Calculated properties

* YTa3W2MoS12 in P21/m, #11, ISPIN = 1: r²SCAN+rVV10 energy of formation -1.27 eV/atom